DFT (r2SCAN) run on In2LaGe2 in No. 164 finished: shortest In–Ge bond length = 2.77 Å, shortest La–Ge bond length = 3.20 Å